DFT results

crystal & case & functional & remark & energy relative to the stoichiometric interface (O2 reference at 0 K, uncorrected) [eV per O removed] \\
\hline
a shorted capacitor of polar (Pca21) Hf0.5Zr0.5O2 (111) between Ir(111) electrodes & 6 cation planes thick, ordered alloy, fcc Ir strained to fit the film, abrupt single-domain model, polarization counted from cubic fluorite, with 1 O removed for each outermost cation at its top interface, polarized away from the top interface & PBEsol on r²SCAN+rVV10 geometries & not checked against measurements; includes any change in the interface's reconstruction & 3.18 \\
MFM capacitor at V = 0 (film: Pca21 ZrO2 (111), both electrodes: Ru (0001)) & 6 cation planes thick, hcp Ru strained to fit the film, abrupt single-domain model, polarization counted from cubic fluorite, with 1 O removed for each outermost cation at its top interface, polarized away from the top interface & PBEsol with a finer k-mesh on r²SCAN+rVV10 geometries & not checked against measurements; includes any change in the interface's reconstruction & 3.80 \\
MFM capacitor at V = 0 (film: Pca21 HfO2 (001), both electrodes: W (110)) & 8 cation planes thick, bcc W strained to fit the film, abrupt single-domain model, polarization counted from cubic fluorite, with 1/2 O removed for each outermost cation at its top interface, polarized toward the top interface & r²SCAN+rVV10 & not checked against measurements; includes any change in the interface's reconstruction & 4.86 \\